Within DFT (PBEsol), Zn2LaBiO6 (R-3) is found to have a ρ of 6.734 g cm⁻³, a mean nearest-neighbour distance of 2.049 Å, an a-axis lattice constant of 5.421 Å, a unit-cell parameter c of 16.70 Å and an average Zn-site bond length (6 nearest neighbors) of 2.183 Å.

Within DFT (r2SCAN), Mn₂P₂O₇ (#14) is found to have a ρ of 3.776 g cm⁻³, a mean nearest-neighbour distance of 1.635 Å, an a-axis lattice constant of 4.540 Å, a unit-cell parameter b of 10.28 Å, a unit-cell parameter c of 5.389 Å and an interaxial angle β in the conventional cell of 97.12 deg. Measurements on Mn2P2O7 (C2/m) find a density of 3.707 g/cm³.

Co₂Au₁₀InSn₃ (#8) (collinear AFM, moments changing sign from one (110) plane to the next) was studied in DFT (PBEsol), where its ρ equals 15.12 g cm⁻³ and its mean nearest-neighbour distance equals 2.733 Å.

Sr₂HfMoO₆ (#225) was studied in DFT (r2SCAN), where its ρ equals 6.865 g cm⁻³, its mean nearest-neighbour distance equals 2.170 Å, its a-axis lattice constant equals 8.082 Å and its average Sr-site bond length (12 nearest neighbors) equals 2.858 Å.

Within DFT (r2SCAN), ScAgHfTe₄ (#74) is found to have a ρ of 6.440 g cm⁻³, a mean nearest-neighbour distance of 2.796 Å, an a-axis lattice constant of 8.439 Å, a unit-cell parameter b of 8.542 Å, a unit-cell parameter c of 12.04 Å and an average Te-site bond length (4 nearest neighbors) of 2.878 Å.

La2NiSi3 (P-62m) was studied in DFT (r2SCAN), where its ρ equals 5.654 g cm⁻³, its mean nearest-neighbour distance equals 2.623 Å, its a-axis lattice constant equals 10.65 Å, its unit-cell parameter c equals 3.775 Å and its d_avg (La site to first-shell neighbours) equals 3.459 Å.

Within DFT (PBEsol), Nb₅VRhNi (#25) is found to have a ρ of 8.933 g cm⁻³, a mean nearest-neighbour distance of 2.559 Å, an a-axis lattice constant of 5.019 Å, a unit-cell parameter b of 5.038 Å, a unit-cell parameter c of 4.977 Å and an average Nb-site bond length (14 nearest neighbors) of 2.913 Å.

W3AgO8 (C2/m) was studied in DFT (PBEsol), where its ρ equals 4.185 g cm⁻³, its mean nearest-neighbour distance equals 1.836 Å, its a-axis lattice constant equals 9.926 Å, its unit-cell parameter b equals 5.738 Å, its unit-cell parameter c equals 11.87 Å and its interaxial angle β in the conventional cell equals 112.4 deg.

Ni2MnFe (Pmm2) was studied in DFT (PBEsol), where its ρ equals 8.879 g cm⁻³, its mean nearest-neighbour distance equals 2.442 Å, its a-axis lattice constant equals 3.468 Å, its unit-cell parameter b equals 3.547 Å and its unit-cell parameter c equals 10.41 Å.

In₂AsPO₆ (#160) was studied in hybrid DFT (HSE06), where its ρ equals 4.613 g cm⁻³, its mean nearest-neighbour distance equals 1.787 Å, its a-axis lattice constant equals 5.741 Å, its unit-cell parameter c equals 16.33 Å and its d_avg (In site to first-shell neighbours) equals 2.157 Å.

In₂Ga₂BAs₅ (#5) was studied in hybrid DFT (HSE06), where its ρ equals 5.482 g cm⁻³, its mean nearest-neighbour distance equals 2.412 Å, its a-axis lattice constant equals 5.616 Å, its unit-cell parameter b equals 29.02 Å, its unit-cell parameter c equals 5.610 Å and its interaxial angle β in the conventional cell equals 90.04 deg.

Hf₃AuN (#221) (biaxial ε∥ = +2%, (110) plane) was studied in DFT (r2SCAN), where its ρ equals 14.37 g cm⁻³, its mean nearest-neighbour distance equals 2.375 Å, its shortest N–X distance (X in the first shell) equals 2.196 Å, its longest N–neighbour distance in the first coordination sphere equals 2.237 Å and its lattice strain perpendicular to the (110) planes equals -1.706 %.

Within DFT (r2SCAN), In₄Al₂Sb₃As₃ (#156) is found to have a ρ of 5.119 g cm⁻³, a mean nearest-neighbour distance of 2.621 Å, an a-axis lattice constant of 4.369 Å, a unit-cell parameter c of 21.65 Å and an average Sb-site bond length (4 nearest neighbors) of 2.757 Å.

Within DFT (r2SCAN), TiP (#225) is found to have a ρ of 4.231 g cm⁻³, a mean nearest-neighbour distance of 2.492 Å, an a-axis lattice constant of 4.983 Å and an average Ti-site bond length (6 nearest neighbors) of 2.492 Å. In the lab, TiP (P63/mmc) shows a density of 4.08 g/cm³ (crystal or theoretical maximum density).

Within DFT (r2SCAN), Ba2Cu2PAs (P-6m2) is found to have a ρ of 5.796 g cm⁻³, a mean nearest-neighbour distance of 2.760 Å, an a-axis lattice constant of 4.269 Å, a unit-cell parameter c of 9.214 Å and an average Ba-site bond length (12 nearest neighbors) of 3.374 Å.

Within DFT (r2SCAN), AuZn₅ (#123) is found to have a ρ of 9.772 g cm⁻³, a mean nearest-neighbour distance of 2.708 Å, an a-axis lattice constant of 2.817 Å, a unit-cell parameter c of 11.22 Å and a shortest interatomic distance involving Au of 2.805 Å.

Within DFT (PBEsol), HgMg2S2Se (P3m1) is found to have a ρ of 4.409 g cm⁻³, a mean nearest-neighbour distance of 2.497 Å, an a-axis lattice constant of 4.120 Å, a unit-cell parameter c of 10.05 Å and an average Mg-site bond length (4 nearest neighbors) of 2.488 Å.

Pd2CuAl (P4/mmm) was studied in DFT (r2SCAN), where its ρ equals 9.277 g cm⁻³, its mean nearest-neighbour distance equals 2.627 Å, its a-axis lattice constant equals 3.979 Å, its unit-cell parameter c equals 3.430 Å and its average Al-site bond length (12 nearest neighbors) equals 2.689 Å.

CdHgZn₄Se₆ (#156) was studied in DFT (PBEsol), where its ρ equals 5.938 g cm⁻³, its mean nearest-neighbour distance equals 2.487 Å, its a-axis lattice constant equals 4.082 Å, its unit-cell parameter c equals 20.32 Å and its d_avg (Se site to first-shell neighbours) equals 2.503 Å.

Within r2SCAN+D3(BJ), C₁₂H₄F₄Br₂O₂ (#2) is found to have a ρ of 2.241 g cm⁻³, a mean nearest-neighbour distance of 1.282 Å, an a-axis lattice constant of 5.699 Å, a unit-cell parameter b of 5.878 Å, a unit-cell parameter c of 9.494 Å and a d_avg (Br site to first-shell neighbours) of 1.873 Å.

Au₄Ga₃Pb₃ (#156) was studied in DFT (r2SCAN), where its ρ equals 11.60 g cm⁻³, its mean nearest-neighbour distance equals 2.729 Å, its a-axis lattice constant equals 4.429 Å, its unit-cell parameter c equals 13.64 Å and its d_avg (Pb site to first-shell neighbours) equals 3.137 Å.

Within DFT (r2SCAN), Ti₈Ge (#139) is found to have a ρ of 5.015 g cm⁻³, a mean nearest-neighbour distance of 2.836 Å, an a-axis lattice constant of 8.746 Å, a unit-cell parameter c of 3.944 Å and an average Ge-site bond length (12 nearest neighbors) of 2.853 Å.

Within DFT (r2SCAN), TaTiW₄ (#12) is found to have a ρ of 16.40 g cm⁻³, a mean nearest-neighbour distance of 2.730 Å, an a-axis lattice constant of 10.17 Å, a unit-cell parameter b of 3.179 Å, a unit-cell parameter c of 6.354 Å and an interaxial angle β in the conventional cell of 108.2 deg.

Ag₂Zn₂AlGaS₆ (#1) was studied in hybrid DFT (HSE06), where its ρ equals 4.177 g cm⁻³, its mean nearest-neighbour distance equals 2.314 Å, its a-axis lattice constant equals 6.762 Å, its unit-cell parameter b equals 6.767 Å, its unit-cell parameter c equals 6.840 Å and its average S-site bond length (4 nearest neighbors) equals 2.399 Å.

Within DFT (r2SCAN), Na₂SnCl₆ (#225) is found to have a ρ of 2.651 g cm⁻³, a mean nearest-neighbour distance of 2.662 Å, an a-axis lattice constant of 9.815 Å and an average Na-site bond length (12 nearest neighbors) of 3.470 Å.

Within DFT (r2SCAN), MoMnCl5 (C2/c) is found to have a ρ of 2.909 g cm⁻³, a mean nearest-neighbour distance of 2.382 Å, an a-axis lattice constant of 9.523 Å, a unit-cell parameter b of 9.558 Å, a unit-cell parameter c of 9.495 Å and an interaxial angle β in the conventional cell of 119.9 deg.

Hf₄N₂AsS (#187) was studied in DFT (r2SCAN), where its ρ equals 12.01 g cm⁻³, its mean nearest-neighbour distance equals 2.367 Å, its a-axis lattice constant equals 3.369 Å, its unit-cell parameter c equals 11.95 Å and its average N-site bond length (6 nearest neighbors) equals 2.268 Å.

Mn₂AlPt (#123) was studied in DFT (r2SCAN) (remark: not the ground state), where its ρ equals 9.549 g cm⁻³, its mean nearest-neighbour distance equals 2.694 Å, its a-axis lattice constant equals 3.810 Å, its unit-cell parameter c equals 3.976 Å and its average Pt-site bond length (12 nearest neighbors) equals 2.734 Å.

GaSb2Se (C2/m) (started as P-1) was studied in DFT (PBEsol), where its ρ equals 5.653 g cm⁻³, its mean nearest-neighbour distance equals 2.626 Å, its a-axis lattice constant equals 14.35 Å, its unit-cell parameter b equals 4.057 Å, its unit-cell parameter c equals 9.934 Å and its interaxial angle β in the conventional cell equals 127.2 deg.

RhPtAgAl (#216) was studied in DFT (r2SCAN), where its ρ equals 11.91 g cm⁻³, its mean nearest-neighbour distance equals 2.696 Å, its a-axis lattice constant equals 6.227 Å and its average Rh-site bond length (8 nearest neighbors) equals 2.696 Å.

Within r2SCAN+D3(BJ), NbPt₃S₈ (#164) is found to have a ρ of 6.801 g cm⁻³, a mean nearest-neighbour distance of 2.408 Å, an a-axis lattice constant of 3.507 Å, a unit-cell parameter c of 21.43 Å and an average Nb-site bond length (6 nearest neighbors) of 2.500 Å.

Within DFT (r2SCAN), AgFe₂SbTe₄ (#39) (remark: not the ground state) is found to have a ρ of 5.582 g cm⁻³, a mean nearest-neighbour distance of 2.671 Å, an a-axis lattice constant of 8.915 Å, a unit-cell parameter b of 8.943 Å and a unit-cell parameter c of 12.71 Å.